DFT results

* pristine tungsten (110) substrate, surface W atom (bonded to 10 W, and to Al of the adsorbate; level with the adsorbate-free surface's top heavy atom; one of 3 alike) beside the adsorbed product of the step AlMe* → Al* + Me* (earlier: AlMe3 monomer dissociates at its bond to Me, then the fragment gives Me to the face), coverage 0.88 per nm²: RPBE ΔSCF on r2SCAN+rVV10 geometries (remark: its lab check passed, but had no case like this; the product may have lower forms) W 4f7/2 BE (vs. E_F, one-point calibration to experiment) 30.98 eV, W 4f7/2 chemical shift referenced to the substrate's own W 4f7/2 line -0.41 eV
* Ru(0001), with a quarter layer of O in hcp hollows (2×2), W atom (bonded to O and 4 Cl, and to O of the surface) of intact adsorbed WOCl4, coverage 0.99 per nm²: r2SCAN ΔSCF on r2SCAN+rVV10 geometries (remark: its lab check passed, but had no case like this; its calibration, in a metal, may not carry over; at best metastable, as a reacted form is lower; less sure for a transition metal in a compound) W 4f7/2 BE (vs. E_F, one-point calibration to experiment) 33.33 eV
* bare Co(0001), W atom (bonded to 6 F, and to Co of the surface) of intact adsorbed WF6, coverage 1.19 per nm²: RPBE ΔSCF on r2SCAN+rVV10 geometries (remark: its lab check passed, but had no case like this; partly dissociated, with a bond stretched by over 18%; its calibration, in a metal, may not carry over; about the mean of a spin-split line; less sure for a transition metal in a compound) W 4f7/2 BE (vs. E_F, one-point calibration to experiment) 33.90 eV
* am-HfO2 with a surface OH concentration of 6.7 per nm², W atom (bonded to 6 Cl, and to O of the surface) of intact adsorbed WCl6, coverage 0.84 per nm²: r2SCAN ΔSCF on r2SCAN+rVV10 geometries (remark: its lab check passed, but had no case like this; one small patch, and a learned potential made the glass; its calibration, in a metal, may not carry over; at best metastable, as a reacted form is lower; a bond of the surface opens; less sure, as electrons probably drifted into a level that the hole pulls down; less sure for a transition metal in a compound) E_B(W 4f7/2) (adsorbate-free surface E_vac = 0, calibrated to one experimental line) 40.03 eV
* α-cristobalite SiO2(101) with 4.9 Q³ silanols/nm², W atom (in C10H24N3O3W; bonded to 3 N, and to O of the surface) of the adsorbed product of the step O-W(NtBu)2(NMe2)* + O3 → O-W(NtBu)2(NMeCH2-OOOH)* (earlier: W(NtBu)2(NMe2)2 binds at O-H and loses NMe2 as HNMe2), coverage 0.61 per nm²: PBEsol ΔSCF on r2SCAN+rVV10 geometries (remark: its lab check passed, but had no case like this; its calibration, in a metal, may not carry over; the product may have lower forms; less sure for a transition metal in a compound) E_B(W 4f7/2) (adsorbate-free surface E_vac = 0, calibrated to one experimental line) 38.98 eV
* bare β-Si3N4 (0001) surface, W atom (bonded to 4 N, and to 3 N of the surface) of intact adsorbed W(NtBu)2(NMe2)2, coverage 0.67 per nm²: PBEsol ΔSCF on r2SCAN+rVV10 geometries (remark: its lab check passed, but had no case like this; the surface is metastable, as it has a lower form; partly dissociated, with a bond stretched by over 18%; its calibration, in a metal, may not carry over; less sure, as electrons probably drifted into a level that the hole pulls down; less sure for a transition metal in a compound) E_B(W 4f7/2) (adsorbate-free surface E_vac = 0, calibrated to one experimental line) 39.71 eV